Computed values

Crystal; System; Functional; Remark; Shortest bond from adsorbate Mo to surface Si [Å]; Shortest bond from adsorbate Mo to surface Mo [Å]
adsorbed atomic Mo on Si-terminated tetragonal-phase MoSi2(112) precovered with 7.3 × 10¹⁴ Si atoms/cm²; simulation cell of 1.24 nm² in the surface plane; rev-vdW-DF2; the search may have missed a lower arrangement of the layer; 2.48; 3.18